* trigonal Te (space group P3121), (0001) surface, 9.9 Å film: WC (remark: doubtful: it includes the strain energy of another functional's geometry) surface energy σ 0.37 J/m²
* HfMoN2 (space group P-6m2), (11-20) surface, 7.4 Å film: PBEsol surface energy σ 1.74 J/m²
* tetragonal TiTaNbC3 (space group I4mm), (110) face, 4.4 Å film: PET-MAD-S 1.6 (machine-learned potential) surface energy σ 1.93 J/m²
* B2 MgSc, (110) face, 5.0 Å film: LDA surface energy σ 1.05 J/m²
* stishovite (silica), (100) face, 12.6 Å film: LDA (remark: doubtful: it includes the strain energy of another functional's geometry) surface energy σ 1.63 J/m² [experimental value: SiO2 (phase not stated): mean surface energy = 0.287 J/m²]
* hcp aluminum, (0001) face, 11.7 Å film: AM05 (remark: doubtful: it includes the strain energy of another functional's geometry) surface energy σ 0.94 J/m² [experimental value: Al (Fm-3m): mean surface energy = 0.98 J/m²]
* rhombohedral Zr3C2 (space group R-3c), (0001) face, 5.4 Å film: r²SCAN surface energy σ 2.51 J/m²
* zircon-type yttrium arsenate (space group I41/amd), (110) face, 7.5 Å film: r²SCAN surface energy σ 1.00 J/m²
* tetragonal BaMgSi (space group P4/nmm), (100) face, 11.5 Å film: r²SCAN surface energy σ 0.86 J/m²
* tetragonal LaMn2Si2 (space group I4/mmm), (101) face, 3.8 Å film: PET-OMat-S (machine-learned potential) surface energy σ 1.70 J/m²
* cubic W4GaS8 (space group F-43m), (001) face, 4.9 Å film: PW91 (remark: doubtful: it includes the strain energy of another functional's geometry) surface energy σ 0.44 J/m²
* RuB2 (space group Pmmn), (100) surface, 8.6 Å film: PBEsol surface energy σ 2.89 J/m²
* orthorhombic In2BSb3 (space group Imm2), (100) face, 8.4 Å film: PET-MAD-S 1.6 (machine-learned potential) surface energy σ 0.43 J/m²
* tetragonal FeCo2Ni (space group I-4m2), (100) face, 5.2 Å film: EAM (force field) surface energy σ 1.91 J/m²
* monoclinic ReCoSi2 (space group P21), (001) face, 14.0 Å film: PBEsol surface energy σ 2.72 J/m²
* rhombohedral Li2CdSiGe2 (space group R3m), (11-20) face, 4.3 Å film: PBE surface energy σ 0.39 J/m²